DFT results

Compound & Space group & Case & Method & Remark & Result \\
\hline
Tl4SrMn3F12 & Im-3m & (100) surface, ending in SrMn3F8 over F, from the bulk band edges & r2SCAN+U & - & EA 1.77 eV \\
Be1 Mg1 O2 & Pna2$_1$ & Mg monovacancy ($\mathrm{V_{Mg}}$) & r2SCAN with HSE06 band edges & - & number of unpaired electrons in the -1 charge state 1; number of unpaired electrons in the -2 charge state 0.00 \\
AsPO5 & P212121 & (011) surface, ending in O over O, P and 2 O & DFT (r2SCAN) & - & calculated band gap energy at the crystal face 0.00 eV \\
Gd3 O24 Y13 & C2 & - & DFT (r2SCAN) & - & convex hull distance ΔE$_{hull}$ 1 meV atom⁻¹; E$_{coh}$ 7.19 eV per atom; crystallographic density D$_x$ 5.54 g/cm^3 \\
Al6 Au1 Ga1 La2 & P4mm & (100) slab, LaAuAl$_3$-terminated, with LaGaAl$_3$ beneath and, on the other side, LaGaAl$_3$-terminated, with LaAuAl$_3$ beneath & DFT (r2SCAN) & - & surface energy averaged over both terminations 1.10 J m-2; directionally averaged mean tensile surface stress f 1.6 N/m \\
ferroelectric orthorhombic HfO$_2$ & - & Sr-Ti pair ($\mathrm{Sr_{Hf}}$–$\mathrm{Ti_{Hf}}$) & DFT (r2SCAN) & the host may rearrange around Sr_Hf–Ti_Hf(0) & (0/2−) CTL above the VBM 0.57 eV \\
Ti2(PO4)3 & R-3c & (11-20) surface, ending in 4 O over P and 2 P & DFT (r2SCAN) & - & Δz of surface O (positive away from the slab center) 0.01 Å \\
Al4 O7 Sn1 & Pmn2$_1$ & Al antisite on the Sn site ($\mathrm{Al_{Sn}}$) & DD-RSH-CAM & - & (+/0) CTL above the VBM 4.16 eV; donor ionization energy (+/0) 2.06 eV; acceptor ionization energy (0/−) 5.42 eV; (0/−) CTL below the CBM 0.80 eV \\
In0.75Al0.25N & P63mc & random alloy & DFT (r2SCAN) & - & V/N 14.1 A^3/atom \\
Cu2 Ga1 In1 Se4 & I$\bar{4}$ & (110) slab, CuInSe$_2$-terminated, with Se beneath, from the bulk band edges & hybrid DFT (HSE06) & - & E$_{vac}$ − E$_{VBM}$ 5.63 eV \\
Cu2 Hg1 Se2 Sn1 Te2 & C2 & (110) slab, terminated by a half layer of Hg, with Te beneath and, on the other side, terminated by a half layer of Hg, with Se beneath & r2SCAN+rVV10 & - & surface energy averaged over both terminations 0.49 J m-2; directionally averaged mean tensile surface stress f 0.0 N/m \\
Cu1 La4 Li1 O8 & Cmmm & (131) slab, terminated by a half layer of O, with 2 La beneath, from the bulk band edges & hybrid DFT (HSE06) & - & E$_{vac}$ − E$_{VBM}$ 6.59 eV \\